First-principles data

HSE06 predicts that interstitial iron diffusion in β-Si3N4 (path: the lowest for long-range travel along one line, charge +1) (remark: the supercell may bias an open shell's anisotropy; not checked against measurements) has a lowest principal value of the saddle's elastic dipole less the ground state's orientation average (positive if it expands the crystal) of -1.3 eV, a middle principal value of the saddle's elastic dipole less the ground state's orientation average (positive if it expands the crystal) of -0.4 eV and a highest principal value of the saddle's elastic dipole less the ground state's orientation average (positive if it expands the crystal) of 4.3 eV.
PBEsol predicts that interstitial hydrogen diffusion in Al (path: the lowest for long-range travel) (remark: a rival form or path lies close; this method missed its lab check) has a lowest principal value of the saddle's elastic dipole less the ground state's orientation average (positive if it expands the crystal) of -0.6 eV, a middle principal value of the saddle's elastic dipole less the ground state's orientation average (positive if it expands the crystal) of 0.6 eV and a highest principal value of the saddle's elastic dipole less the ground state's orientation average (positive if it expands the crystal) of 0.6 eV.
PBEsol gives interstitial indium diffusion in ordered Hf0.5Zr0.5O2 [Pc] (an ordered alloy, path: the lowest for long-range travel along one line, charge +3) (remark: depends on the cell's size; a rival form or path lies close; not checked against measurements) a lowest principal value of the saddle's elastic dipole less the ground state's orientation average (positive if it expands the crystal) of -11.1 eV, a middle principal value of the saddle's elastic dipole less the ground state's orientation average (positive if it expands the crystal) of 1.7 eV and a highest principal value of the saddle's elastic dipole less the ground state's orientation average (positive if it expands the crystal) of 12.6 eV.
PBEsol gives interstitial nickel diffusion in ferroelectric orthorhombic HfO2 (path: the lowest for long-range travel along one line, charge +2) (remark: the supercell may bias an open shell's anisotropy; not checked against measurements) a lowest principal value of the saddle's elastic dipole less the ground state's orientation average (positive if it expands the crystal) of -7.1 eV, a middle principal value of the saddle's elastic dipole less the ground state's orientation average (positive if it expands the crystal) of 2.4 eV and a highest principal value of the saddle's elastic dipole less the ground state's orientation average (positive if it expands the crystal) of 13.8 eV.
PBEsol predicts that interstitial zirconium diffusion in CuAu-type In0.5Ga0.5As (an ordered alloy, path: the lowest for long-range travel within one plane, charge +2) (remark: not checked against measurements) has a lowest principal value of the saddle's elastic dipole less the ground state's orientation average (positive if it expands the crystal) of -7.4 eV, a middle principal value of the saddle's elastic dipole less the ground state's orientation average (positive if it expands the crystal) of -4.9 eV and a highest principal value of the saddle's elastic dipole less the ground state's orientation average (positive if it expands the crystal) of -0.9 eV.
HSE06 gives diffusion of the Si_Ti-Va_Ti complex in anatase (TiO2) (path: the lowest for long-range travel along one line, charge -4) (remark: a rival form or path lies close; not checked against measurements) a lowest principal value of the saddle's elastic dipole less the ground state's orientation average (positive if it expands the crystal) of -4.1 eV, a middle principal value of the saddle's elastic dipole less the ground state's orientation average (positive if it expands the crystal) of -3.9 eV and a highest principal value of the saddle's elastic dipole less the ground state's orientation average (positive if it expands the crystal) of 11.6 eV.
PBEsol gives diffusion of the Si_Al-Va_Al complex in α-Al2O3 (path: the lowest for long-range travel within one plane, charge -2) (remark: not checked against measurements) a lowest principal value of the saddle's elastic dipole less the ground state's orientation average (positive if it expands the crystal) of -2.9 eV, a middle principal value of the saddle's elastic dipole less the ground state's orientation average (positive if it expands the crystal) of 9.0 eV and a highest principal value of the saddle's elastic dipole less the ground state's orientation average (positive if it expands the crystal) of 13.4 eV.
DD-r2SCAN gives diffusion of the Mg_La-Va_La complex in A-type La2O3 (path: the lowest for long-range travel within one plane, charge -4) (remark: the pair may not be bound; a rival form or path lies close; not checked against measurements) a lowest principal value of the saddle's elastic dipole less the ground state's orientation average (positive if it expands the crystal) of -6.8 eV, a middle principal value of the saddle's elastic dipole less the ground state's orientation average (positive if it expands the crystal) of -1.3 eV and a highest principal value of the saddle's elastic dipole less the ground state's orientation average (positive if it expands the crystal) of 11.0 eV.
PBEsol gives diffusion of the Hf_Zr-Va_Zr complex in monoclinic ZrO2 [P21/c] (path: the lowest for long-range travel along one line, charge -4) (remark: a rival form or path lies close; not checked against measurements) a lowest principal value of the saddle's elastic dipole less the ground state's orientation average (positive if it expands the crystal) of -16.7 eV, a middle principal value of the saddle's elastic dipole less the ground state's orientation average (positive if it expands the crystal) of -0.1 eV and a highest principal value of the saddle's elastic dipole less the ground state's orientation average (positive if it expands the crystal) of 3.8 eV.
r2SCAN predicts that O migration by the interstitial mechanism in Ag [Fm-3m] (path: the lowest for long-range travel) (remark: a doubtful electronic state; the same calculation in PBEsol missed its lab check) has a lowest principal value of the saddle's elastic dipole less the ground state's orientation average (positive if it expands the crystal) of -3.6 eV, a middle principal value of the saddle's elastic dipole less the ground state's orientation average (positive if it expands the crystal) of 4.5 eV and a highest principal value of the saddle's elastic dipole less the ground state's orientation average (positive if it expands the crystal) of 4.5 eV.
PBEsol gives diffusion of the Te_Si-Va_Si complex in Si (path: the lowest for long-range travel, charge 0) (remark: a change of spin could lower the barrier; the same calculation in r2SCAN missed its lab check) a lowest principal value of the saddle's elastic dipole less the ground state's orientation average (positive if it expands the crystal) of -9.9 eV, a middle principal value of the saddle's elastic dipole less the ground state's orientation average (positive if it expands the crystal) of -4.9 eV and a highest principal value of the saddle's elastic dipole less the ground state's orientation average (positive if it expands the crystal) of 0.8 eV.
r2SCAN gives diffusion of the Al_Si-Va_Si complex in 4H-SiC [P63mc] (path: the lowest for long-range travel within one plane, charge -1) (remark: a rival form or path lies close; the pair may not be bound; the supercell may bias an open shell's anisotropy; not checked against measurements) a lowest principal value of the saddle's elastic dipole less the ground state's orientation average (positive if it expands the crystal) of 5.1 eV, a middle principal value of the saddle's elastic dipole less the ground state's orientation average (positive if it expands the crystal) of 8.4 eV and a highest principal value of the saddle's elastic dipole less the ground state's orientation average (positive if it expands the crystal) of 31.9 eV.
PBEsol gives interstitial helium diffusion in C54-TiSi2 (path: the lowest for long-range travel) (remark: a rival form or path lies close; not checked against measurements) a lowest principal value of the saddle's elastic dipole less the ground state's orientation average (positive if it expands the crystal) of -3.7 eV, a middle principal value of the saddle's elastic dipole less the ground state's orientation average (positive if it expands the crystal) of 1.9 eV and a highest principal value of the saddle's elastic dipole less the ground state's orientation average (positive if it expands the crystal) of 4.7 eV.
PBEsol gives interstitial nickel diffusion in Ge (path: the lowest for long-range travel, charge 0) (remark: an unconfirmed saddle; the same calculation in r2SCAN missed its lab check) a lowest principal value of the saddle's elastic dipole less the ground state's orientation average (positive if it expands the crystal) of -2.8 eV, a middle principal value of the saddle's elastic dipole less the ground state's orientation average (positive if it expands the crystal) of -2.7 eV and a highest principal value of the saddle's elastic dipole less the ground state's orientation average (positive if it expands the crystal) of 1.2 eV.
HSE06 gives interstitial gallium diffusion in zinc-blende Si0.5Ge0.5 (an ordered alloy, path: the lowest for long-range travel, charge +1) (remark: not checked against measurements) a lowest principal value of the saddle's elastic dipole less the ground state's orientation average (positive if it expands the crystal) of -8.2 eV, a middle principal value of the saddle's elastic dipole less the ground state's orientation average (positive if it expands the crystal) of 6.8 eV and a highest principal value of the saddle's elastic dipole less the ground state's orientation average (positive if it expands the crystal) of 6.8 eV.
PBEsol predicts that diffusion of the Zr_Al-Va_Al complex in AlN (path: the lowest for long-range travel, charge -2) (remark: a rival form or path lies close; not checked against measurements) has a lowest principal value of the saddle's elastic dipole less the ground state's orientation average (positive if it expands the crystal) of -6.9 eV, a middle principal value of the saddle's elastic dipole less the ground state's orientation average (positive if it expands the crystal) of -0.4 eV and a highest principal value of the saddle's elastic dipole less the ground state's orientation average (positive if it expands the crystal) of 14.6 eV.
PBEsol gives diffusion of the Al_In-Va_In complex in InP (path: the lowest for long-range travel, charge -3) (remark: the same calculation in r2SCAN missed its lab check) a lowest principal value of the saddle's elastic dipole less the ground state's orientation average (positive if it expands the crystal) of -4.1 eV, a middle principal value of the saddle's elastic dipole less the ground state's orientation average (positive if it expands the crystal) of -2.1 eV and a highest principal value of the saddle's elastic dipole less the ground state's orientation average (positive if it expands the crystal) of 3.7 eV.
r2SCAN gives diffusion of the Ta_Zr-Va_Zr complex in rock-salt ZrN (path: the lowest for long-range travel) (remark: a rival form or path lies close; not checked against measurements) a lowest principal value of the saddle's elastic dipole less the ground state's orientation average (positive if it expands the crystal) of 6.1 eV, a middle principal value of the saddle's elastic dipole less the ground state's orientation average (positive if it expands the crystal) of 10.6 eV and a highest principal value of the saddle's elastic dipole less the ground state's orientation average (positive if it expands the crystal) of 28.6 eV.
PBEsol predicts that Zn migration by the interstitial mechanism in wurtzite GaN [P63mc] (path: the lowest for long-range travel within one plane, charge +2) (remark: a rival form or path lies close; not checked against measurements) has a lowest principal value of the saddle's elastic dipole less the ground state's orientation average (positive if it expands the crystal) of -0.1 eV, a middle principal value of the saddle's elastic dipole less the ground state's orientation average (positive if it expands the crystal) of 4.2 eV and a highest principal value of the saddle's elastic dipole less the ground state's orientation average (positive if it expands the crystal) of 9.6 eV.
r2SCAN predicts that diffusion of the W_Ta-Va_Ta complex in bcc Ta (path: the lowest for long-range travel) (remark: the same calculation in PBEsol missed its lab check) has a lowest principal value of the saddle's elastic dipole less the ground state's orientation average (positive if it expands the crystal) of 0.4 eV, a middle principal value of the saddle's elastic dipole less the ground state's orientation average (positive if it expands the crystal) of 1.3 eV and a highest principal value of the saddle's elastic dipole less the ground state's orientation average (positive if it expands the crystal) of 1.3 eV.
PBEsol predicts that interstitial cobalt diffusion in C [Fd-3m] (path: the lowest for long-range travel, charge +1) (remark: a rival form or path lies close; the same calculation in r2SCAN missed its lab check) has a lowest principal value of the saddle's elastic dipole less the ground state's orientation average (positive if it expands the crystal) of -16.5 eV, a middle principal value of the saddle's elastic dipole less the ground state's orientation average (positive if it expands the crystal) of 11.6 eV and a highest principal value of the saddle's elastic dipole less the ground state's orientation average (positive if it expands the crystal) of 14.2 eV.
r2SCAN gives diffusion of the In_Rh-Va_Rh complex in Rh (path: the lowest for long-range travel) (remark: the same calculation in PBEsol missed its lab check) a lowest principal value of the saddle's elastic dipole less the ground state's orientation average (positive if it expands the crystal) of -1.6 eV, a middle principal value of the saddle's elastic dipole less the ground state's orientation average (positive if it expands the crystal) of 3.1 eV and a highest principal value of the saddle's elastic dipole less the ground state's orientation average (positive if it expands the crystal) of 14.1 eV.
PBEsol gives interstitial boron diffusion in GaP (path: the lowest for long-range travel, charge +1) (remark: not checked against measurements) a lowest principal value of the saddle's elastic dipole less the ground state's orientation average (positive if it expands the crystal) of -5.7 eV, a middle principal value of the saddle's elastic dipole less the ground state's orientation average (positive if it expands the crystal) of -1.5 eV and a highest principal value of the saddle's elastic dipole less the ground state's orientation average (positive if it expands the crystal) of 1.1 eV.
r2SCAN gives diffusion of the In_Ti-Va_Ti complex in TiN (path: the lowest for long-range travel) (remark: a rival form or path lies close; not checked against measurements) a lowest principal value of the saddle's elastic dipole less the ground state's orientation average (positive if it expands the crystal) of 4.7 eV, a middle principal value of the saddle's elastic dipole less the ground state's orientation average (positive if it expands the crystal) of 6.5 eV and a highest principal value of the saddle's elastic dipole less the ground state's orientation average (positive if it expands the crystal) of 26.6 eV.
PBEsol gives Ga migration by the vacancy mechanism in bixbyite In2O3 [Ia-3] (path: the lowest for long-range travel, on In's site, paired with a vacancy of In, charge -3) (remark: a rival form or path lies close; not checked against measurements) a lowest principal value of the saddle's elastic dipole less the ground state's orientation average (positive if it expands the crystal) of -8.2 eV, a middle principal value of the saddle's elastic dipole less the ground state's orientation average (positive if it expands the crystal) of 0.7 eV and a highest principal value of the saddle's elastic dipole less the ground state's orientation average (positive if it expands the crystal) of 6.9 eV.
RPBE predicts that interstitial oxygen diffusion in Cu (path: the lowest for long-range travel) (remark: the same calculation in PBEsol missed its lab check) has a lowest principal value of the saddle's elastic dipole less the ground state's orientation average (positive if it expands the crystal) of -3.7 eV, a middle principal value of the saddle's elastic dipole less the ground state's orientation average (positive if it expands the crystal) of 4.1 eV and a highest principal value of the saddle's elastic dipole less the ground state's orientation average (positive if it expands the crystal) of 4.1 eV.
RPBE gives diffusion of the Sn_Mo-Va_Mo complex in Mo (path: the lowest for long-range travel) (remark: the same calculation in PBEsol missed its lab check) a lowest principal value of the saddle's elastic dipole less the ground state's orientation average (positive if it expands the crystal) of -2.6 eV, a middle principal value of the saddle's elastic dipole less the ground state's orientation average (positive if it expands the crystal) of 1.0 eV and a highest principal value of the saddle's elastic dipole less the ground state's orientation average (positive if it expands the crystal) of 4.0 eV.
r2SCAN gives diffusion of the W_Au-Va_Au complex in Au (path: the lowest for long-range travel) (remark: the same calculation in PBEsol missed its lab check) a lowest principal value of the saddle's elastic dipole less the ground state's orientation average (positive if it expands the crystal) of 1.6 eV, a middle principal value of the saddle's elastic dipole less the ground state's orientation average (positive if it expands the crystal) of 2.6 eV and a highest principal value of the saddle's elastic dipole less the ground state's orientation average (positive if it expands the crystal) of 9.0 eV.
RPBE gives iridium diffusion via vacancies in Ir (path: a nearest-neighbour hop) (remark: the same calculation in PBEsol missed its lab check) a lowest principal value of the saddle's elastic dipole less the ground state's orientation average (positive if it expands the crystal) of -1.7 eV, a middle principal value of the saddle's elastic dipole less the ground state's orientation average (positive if it expands the crystal) of 5.3 eV and a highest principal value of the saddle's elastic dipole less the ground state's orientation average (positive if it expands the crystal) of 18.9 eV.
r2SCAN predicts that interstitial boron diffusion in β-Ga2O3 (path: the lowest for long-range travel along one line, charge +3) (remark: a rival form or path lies close; not checked against measurements) has a lowest principal value of the saddle's elastic dipole less the ground state's orientation average (positive if it expands the crystal) of -6.4 eV, a middle principal value of the saddle's elastic dipole less the ground state's orientation average (positive if it expands the crystal) of 1.9 eV and a highest principal value of the saddle's elastic dipole less the ground state's orientation average (positive if it expands the crystal) of 4.6 eV.
HSE06 gives diffusion of the Ti_Zn-Va_Zn complex in ZnO (path: the lowest for long-range travel within one plane, charge 0) (remark: a rival form or path lies close; not checked against measurements) a lowest principal value of the saddle's elastic dipole less the ground state's orientation average (positive if it expands the crystal) of -14.1 eV, a middle principal value of the saddle's elastic dipole less the ground state's orientation average (positive if it expands the crystal) of -4.3 eV and a highest principal value of the saddle's elastic dipole less the ground state's orientation average (positive if it expands the crystal) of -3.0 eV.
RPBE predicts that interstitial hydrogen diffusion in Ni (path: the lowest for long-range travel) (remark: this method missed its lab check) has a lowest principal value of the saddle's elastic dipole less the ground state's orientation average (positive if it expands the crystal) of -0.7 eV, a middle principal value of the saddle's elastic dipole less the ground state's orientation average (positive if it expands the crystal) of 2.3 eV and a highest principal value of the saddle's elastic dipole less the ground state's orientation average (positive if it expands the crystal) of 2.3 eV.